crystal, space group, theory, density [g/cm³], energy above competing phases [meV/atom], cohesive energy [eV/atom]
Y2Zr2O7, Cm, r²SCAN, 5.49, 57, 7.37